Formula  Symmetry  System  Functional  Remark  Result
one N atom replacing one O atom in amorphous In-Ga-Zn oxide (In:Ga:Zn atomic ratio 2:3:1)  -  O site, originally CN = 3 with r(O–Ga) = 1.85, 2.02 Å and r(O–In) = 2.09 Å  HSE06 hybrid DFT  a learned potential made the glass; not checked against measurements, and a related check on crystals missed; one site in one model; includes a lasting rearrangement of the glass  (-/+) charge transition level above the VBM 2.09 eV
antipolar o-Hf0.5Zr0.5O2 (Pbca) with 9.38% of cation sites occupied by Al and 9.38% by P  -  unstressed, disorder represented by a single Hf13Zr13Al3P3O64 quasirandom cell  DFT (PBEsol)  not checked against measurements  smallest pseudocubic lattice constant 4.950 angstrom; intermediate pseudocubic lattice parameter 5.111 angstrom; pseudocubic long-axis length 5.199 angstrom
decomposition of chemisorbed or physisorbed AlHI2 to surface-bound AlI2 and H on Al/Ir-terminated IrAl(110)  -  -  RPBE//rev-vdW-DF2  this method puts whole depositions too far uphill; a bond is so stretched that an adsorbate may be little more than its pieces  ΔEr (each adsorbed species calculated separately) -0.09 eV
CH3CH2CH2C* → CH3CH2CHC* + H* on Rh(111)  -  -  r2SCAN+rVV10//rev-vdW-DF2  not checked against measurements; the slab's lower magnetic state isn't used  ΔEr (each adsorbed species calculated separately) -0.04 eV
magnesium oxide MgO  Fm-3m  primary Mg recoil, 6-fold coordinated by O, 184 atoms in the cell, 0 K, knock-on direction ≈3° from [211] and 37° from an outward bond vector, O atom 3.5 Å ahead and 1.1 Å off that line  r2SCAN molecular dynamics  -  peak kinetic energy of any non-PKA atom (35.7 eV recoil) 10.7 eV; peak kinetic energy of any non-PKA atom (42.8 eV recoil) 14.9 eV; peak kinetic energy of any non-PKA atom (51.4 eV recoil) 19.5 eV; peak kinetic energy of any non-PKA atom (56.3 eV recoil) 21.8 eV; peak kinetic energy of any non-PKA atom (61.6 eV recoil) 24.0 eV
rock-salt MgO supercell with 1 of its 16 Mg atoms replaced by Be  -  (111) film clamped to the lattice of TiN, space group Cm, pseudocubic axes a ≤ b ≤ c  PBEsol on r2SCAN+rVV10 geometries  not checked against measurements  avg. Mg Born effective charge (BEC, aa component) 1.97 e; mean Born effective charge Z*bb of Mg 1.97 e; mean Mg Born charge Z* parallel to the c axis 1.97 e; avg. Be Born effective charge (BEC, aa component) 2.00 e; mean Born effective charge Z*bb of Be 2.01 e; mean Be Born charge Z* parallel to the c axis 2.01 e
Cl-terminated m-HfO2(-111) (9.2 Cl nm⁻²)  -  reaction Hf* + TMEDA(g) → Hf(TMEDA)* (TMEDA = tetramethylethylenediamine) at a top Hf atom (originally bonded to 4 O and 3 Cl), 1.31 nm² surface cell  RPBE//r2SCAN+rVV10  not checked against measurements; includes the strain of a crowded layer; may include a rearrangement of the surface  ligand uptake energy (negative = exothermic) -2.91 eV
amorphous oxide with a metal composition of In:Ga:Zn = 10:1:1  -  O atom (neighbours In at 2.11 Å (which has 4 O), In at 2.18 Å (6 O), In at 2.24 Å (6 O), In at 2.49 Å (7 O); 3.71 Å from the defect) at an O vacancy (charge +1; the missing O was bonded to 4 In; nearest metals In at 2.2 Å, In at 2.3 Å, In at 2.4 Å and In at 2.7 Å)  r2SCAN meta-GGA  a learned potential made the glass; it may ionize in a larger cell; this form is never the stable one in HSE06  s-projected atomic spin population (PAW sphere) 0.003 electrons; atomic p spin population (PAW sphere) 0.031 electrons
Mg-doped wurtzite ZnO with Mg on 41.7% of cation sites  -  zero stress, one Zn28Mg20O48 SQS supercell, coherent switching path through the planar layered-hexagonal structure  r2SCAN+rVV10  -  volume per cation site at the transition state 22.63 Å3; axial ratio c/a at the transition state 1.353; theoretical E_gap (at the transition state) 2.3 eV
a shorted capacitor of polar (Pca21) HfO2 (001) between N-ended NbN(111) electrodes  -  8 cation planes thick, rock-salt NbN strained to fit the film, abrupt single-domain model, polarization counted from cubic fluorite, at the interface that the polarization points away from  r2SCAN+rVV10  not checked against measurements; an electrode reconstructed; the film reconstructed here  2D density of O(film)···Nb(electrode) close contacts 12.7 per nm²; smallest interatomic separation between film-side O and electrode-side Nb 1.93 angstrom; average O(film)–Nb(electrode) contact distance 2.14 angstrom; 2D density of Hf(film)···N(electrode) close contacts 5.1 per nm²; smallest interatomic separation between film-side Hf and electrode-side N 2.19 angstrom; average Hf(film)–N(electrode) contact distance 2.23 angstrom
unimolecular decomposition of PdF2(g) to PdF(g) and F(g)  -  -  ωB97M-V//ωB97X-D3(BJ)  not checked against measurements; a ground state's spin is unsure  bond cleavage energy at 0 K 2.94 eV
gas-phase ion-pair formation e⁻ + HfH(vinyl)3 → Hf(vinyl)3⁺ + H⁻ + e⁻  -  -  B2GP-PLYP-D3(BJ)//ωB97X-D3(BJ)  not checked against measurements  thermodynamic threshold energy at 0 K 8.40 eV
gas-phase reaction Zr(nPr)(OMe)3 → Zr(OMe)3 + nPr  -  -  a collision-limit estimate on ωB97M(2)//PBE0-D3(BJ)  not checked against measurements  log10 k∞ (s⁻¹), upper bound, 200 °C -10.5; log10 k∞ (s⁻¹), upper bound, 300 °C -5.1; log10 k∞ (s⁻¹), upper bound, 400 °C -1.3
(101)-oriented α-cristobalite SiO2 with a single-silanol surface concentration of 4.9 × 10¹⁴ cm⁻²  -  C atom (in a molecule with no bond to the surface; bonded to N and 2 C; C-N 1.36 Å, C-C 1.40 to 1.41 Å) of intact adsorbed benzotriazole, θ = 0.61 nm⁻²  HSE06 ΔSCF on r2SCAN+rVV10 geometries  not checked against measurements  core-level C 1s binding-energy shift (relative to C bonded to N and 2 C in gaseous benzotriazole, 1.36, 1.39 and 1.41 Å from its heavy neighbours) -0.03 eV
Al adatom on free-standing monolayer 2H-WSe2  -  -  r2SCAN+rVV10  not checked against measurements  E_f(q = 0), μ_Al = μ(fcc Al) 2.72 eV
α-Al2O3(0001) (hydroxylated, bridging OH: 15.3 nm⁻²)  -  band of the O-H stretch of weakly hydrogen-bonded OH bonded to two Al (2 modes per cell) at the reacting site after the step O-H* + SiCl4 → O-SiCl3* + HCl, cell area 1.4 nm²  rev-vdW-DF2  such values missed their lab check in r2SCAN+rVV10; the product may have lower forms  intensity-weighted ⟨ν̃_harm⟩ 3670 cm^-1
Au_6 cluster adsorbed on Mo(110)  -  most favorable stacked or standing-up configuration  r2SCAN+rVV10  -  minimum Au-Au interatomic distance in the cluster 2.68 angstrom; closest contact with a surface Mo atom 2.67 angstrom; sum of the Bader charges of the cluster atoms -2.54 e; cluster-projected net spin moment, Hirshfeld scheme 0.0 μB; cluster/support interaction energy with the isolated cluster kept at its adsorbed geometry (positive for attraction) 14.51 eV
rutile TiO2  P42/mnm  F on O's site, charge 0, spin 1/2, about Cs symmetry, nucleus: Ti with 6 O at 1.88 to 2.01 Å, 2.84 Å from the atom with the most spin  PBEsol on HSE06 geometries  hardly checked against measurements for such a metal; the orbital term is left out, and may be large  ⁴⁷Ti anisotropic hyperfine coupling b (A∥ = a + 2b) -2.27 MHz
Σ27 (115)[1-10] symmetric tilt grain boundary in rock-salt TiC  -  -  r2SCAN + Landauer transport  this method missed its lab check on pure metals' clean boundaries  ASR (area-specific resistance) 21.4 fΩ m²; electron reflection coefficient R (mean) 87.1 %; Landauer conductance per unit area 0.04067 ×10¹⁵ S/m²
bare W(110) slab  -  reaction Mo(CO)6 → Mo(CO)5* + CO* at a full inhibitor layer of benzotriazole (bound by benzotriazole → C6H5N3*; 2.0 per nm²), less one molecule per cell,, in-plane cell area 1.48 nm², pressure of the gas 10 Pa  transition-state theory on r2SCAN+rVV10  not checked against measurements; an upper limit; with estimated vibrations  log10 of the reactive sticking probability at 250 °C 0.0
amorphous oxide with a metal composition of In:Ga:Zn = 5:1:3  -  O atom (bonded to 2 In and 1 Ga; 3.50 Å from the defect) at an O vacancy (charge +2; the missing O was bonded to 1 Ga and 2 Zn; nearest metals Zn at 2.4 Å, Zn at 2.5 Å, Ga at 2.7 Å, In at 2.9 Å and Ga at 3.4 Å)  r2SCAN meta-GGA  such values missed their lab check; a learned potential made the glass; the sign means little, as η is near 1  oxygen-17 quadrupolar coupling C_Q -4.58 MHz; EFG asymmetry parameter η 0.97
C at the Ru(0001)/N-terminated wurtzite AlN(000-1) coincidence interface  -  Γ = 1/0.76 atoms/nm², 4:3 interface supercell, twisted by 30°, AlN lattice strained 0.5% and 0.5%  r2SCAN meta-GGA  this method missed its lab check; an idealized interface, with no sites tried inside the AlN; includes a transfer of charge that parted faces wouldn't have  Rice-Wang strengthening energy per solute atom (positive = strengthening, negative = embrittling), solute remaining on the AlN surface -1.78 eV; segregation-induced change in W_sep per unit area (solute staying on the AlN fracture surface) -0.38 J/m²
Cu  Fm-3m  Cu-site Y at the energy barrier top for 1/2[1-10] shear on (110)  PBEsol on r2SCAN geometries  not checked against measurements; the reference site may not be converged  ΔE_seg (site adjacent to the fault plane, nearest position, negative = segregation favored) -0.649 eV
r-TiO2 (rutile phase)  -  (110) film clamped to the lattice of IrO2, space group Cmm2, the ideal rutile cell's axes a ≤ b  DFT-LDA  not checked against measurements; undoped rutile TiO2 comes out much too soft  average polar displacement of Ti along a 0.000 angstrom; b component of the average Ti polar displacement 0.000 angstrom; mean Ti polar displacement along the c axis 0.206 angstrom
amorphous In-Ga-Zn oxide (In:Ga:Zn = 2:2:1)  -  O atom (bonded to 3 In; 3.85 Å from the defect) at interstitial H (charge -1; as H on metal; nearest metals Zn at 1.6 Å, In at 2.0 Å, In at 3.3 Å, Ga at 3.4 Å and In at 3.6 Å)  HSE06 on r2SCAN geometries  such values missed their lab check; a learned potential made the glass; usually not the lowest form at this charge; includes a lasting rearrangement of the glass  oxygen-17 quadrupolar coupling C_Q 4.74 MHz
single Mg-for-Ni substitution 4.0 Å under the mixed Ni–Si termination of NiSi(111)  -  crystal axes b, a, c in order of increasing length  BEEF-vdW on rescaled rev-vdW-DF2 geometries  the same calculation in rev-vdW-DF2 missed its lab check on pure metals  Mg-on-Ni substitutional formation energy E_form with chemical potentials from the elemental solids (Ni ferromagnetic) 2.41 eV
gaseous Nb(NH2)2⁻  -  triplet, anion of: diamidoniobium  r2SCAN-D4//ωB97X-D3(BJ)  the singlet is spin-contaminated, so the true gap is probably about twice this  S–T gap E_singlet − E_triplet (without ZPVE) 0.13 eV
monoclinic As2Te3  -  Si_As, 4i Wyckoff site, 6 Te neighbours, mean distance 2.87 Å  r2SCAN+rVV10 with HSE06 band edges  spin-orbit coupling matters here, and is left out; a charge may not be stable; this method missed its lab check  (0/+) charge transition level above the VBM 0.41 eV; donor ionization energy (0/+) 0.35 eV; acceptor ionization energy (-/0) 0.49 eV; (-/0) charge transition level below the CBM 0.27 eV
bare Ru(0001) slab  -  reaction Hf(MeCp)2Me(OMe) → C14H19HfO* + H* (by C-H scission; Hf(MeCp)2Me(OMe) = methoxo(methyl)bis(methylcyclopentadienyl)hafnium) at a full inhibitor layer of butanethiol (bound by BuSH → C4H9S* + ½ H2; 5.7 per nm²), in-plane cell area 1.57 nm², pressure of the gas 10 Pa  transition-state theory on r2SCAN+rVV10  not checked against measurements; a surface atom is drawn up, over an unknown barrier; from a constrained structure, not a true saddle; the inhibitors move aside, over an unknown barrier; with estimated vibrations  lg(A/s⁻¹) for the forward reaction of the adsorbed reactant, T = 250 °C 10.5; log10 of the forward rate constant from the adsorbed state (s⁻¹) at 250 °C -51.5
Al-Zr compound Al3Zr  Pm-3m  v_Zr  r2SCAN + transition-state theory with r2SCAN vibrations  this method missed its lab check on diffusion in compounds  log10(D_defect / cm² s⁻¹) at 300 °C -31.3
an extra Na atom in amorphous SiBCN with 8% H  -  Fermi level at mid-gap  r2SCAN meta-GGA  not checked against measurements; the glass is a bond-switching model; the guest binds to a flaw of the glass in some cells  stable charge state q 1 e
Nb  Im-3m  v_Nb (q = 0)  optB86b-vdW on r2SCAN geometries  not checked against measurements  energy of formation 2.80 eV